DFT results

According to DFT-HSE06, CsNaZnS2 [C2/c] (remark: without LO-TO splitting) has a maximum zone-center phonon frequency (no LO-TO splitting) of 312 cm⁻¹.
At the DFT-PBEsol level, Ti5W3 [P4/mmm] shows a density of states within about 0.2 eV of the Fermi energy of 1.611 states/eV per atom, a Hill shear modulus of 43.75 GPa, a Hill Young's modulus EH of 120.3 GPa, a second-order elastic constant C11 of 235.2 GPa, a second-order elastic constant C12 of 136.7 GPa and a second-order elastic constant C13 of 127.0 GPa.
According to PBEsol+D3(BJ), Ag2C [Fm-3m] has a density of states within about 0.4 eV of the Fermi energy of 0.540 states/eV per atom.
According to DFT-HSE06, CuPt4 [I4/m] (+1.6% (001) biaxial strain) has a lowest optical-branch frequency at the BZ center (negative for an imaginary mode) of 104.4 cm⁻¹.
According to AM05, Sr2MgSe3 [Immm] has a cell volume per atom of 27.0 Å³ per atom.
At the PET-MAD-S 1.6 (machine-learned potential) level, Ti5Pt3 [Cmmm] shows a cell volume per atom of 15.8 Å³ per atom.
According to DFT-r2SCAN, Nb3W2Mo [P2/m] (+0.75% [001] uniaxial strain) (remark: without LO-TO splitting) has a maximum zone-center phonon frequency (no LO-TO splitting) of 243 cm⁻¹.
At the DFT-HSE06 level, Al7P2AsSb4 [R3m] shows a calculated direct band gap of 1.050 eV.
According to DFT (LDA), YAlSn [P-6m2] (fixed LaAlSn cell) has a density of states within about 0.2 eV of the Fermi energy of 0.300 states/eV per atom and a ⟨vF⟩ of 4.264 10⁵ m/s.
According to DFT (LDA), CdSnZn2Te4 [I-4] (+0.75% [001] uniaxial strain) has a strain energy per atom of 0.094 meV/atom and a longitudinal stress in uniaxial tension (+) or compression (−) of 0.132 GPa.
At the LAK level, WRh [P4/mmm] shows a cell volume per atom of 15.0 Å³ per atom.
According to DFT-r2SCAN, BeHgGeS4 [I-4] has a cell volume per atom of 21.0 Å³ per atom.
According to PET-OMat-S (machine-learned potential), ScRhNiGa [F-43m] has a second-order elastic constant C11 of 137.2 GPa, a second-order elastic constant C12 of 146.8 GPa and a second-order elastic constant C44 of 62.82 GPa.
According to PET-OMat-S+D3(BJ) (machine-learned potential), PbZn4Se5 [Imm2] has a cell volume per atom of 25.2 Å³ per atom.
According to DFT-HSE06, KBaSb [F-43m] has a lowest optical-branch frequency at the BZ center (negative for an imaginary mode) of 92.11 cm⁻¹.
At the r2SCAN+D3(BJ) level, ordered In0.5Ga0.5S0.5Te0.5 [P-3m1] shows a formation energy from the elements of -0.48 eV atom⁻¹.
At the DFT-r2SCAN level, ScRuNiIn [F-43m] shows a lowest optical-branch frequency at the BZ center (negative for an imaginary mode) of 169.1 cm⁻¹, a λep of 0.107 and an electron mean free path at room temperature of 20.75 nm.
According to r2SCAN+rVV10, Mo3S2Te4 [P3m1] (remark: without LO-TO splitting) has a maximum zone-center phonon frequency (no LO-TO splitting) of 349 cm⁻¹.
According to HSE12s, Tl4SbBi3 [P-43m] has a bulk elastic modulus of 33 GPa.
At the WC level, Y2IrAgC [P4/mmm] shows a density of states within about 0.4 eV of the Fermi energy of 0.373 states/eV per atom.
According to optB88-vdW, Sr2TlInBr5Cl [P1] (remark: doubtful: it includes the strain energy of another functional's geometry) has a formation energy from the elements of -1.89 eV atom⁻¹.
At the DFT-HSE06 level, CuAuZnGeS4 [I-4] (remark: doubtful: the cell and its end members may not have kept one structure) shows an E_mix (ref. Cu2ZnGeS4 and Au2ZnGeS4, both I-4) of 10.49 meV/atom.
According to DFT (LDA), MoInO4 [Cmmm] has a largest local spin magnetic moment μ_spin of 0.809 μ_B.
According to DFT-PBEsol, CaAl2Se4 [I-42m] has a cell volume per atom of 28.0 Å³ per atom.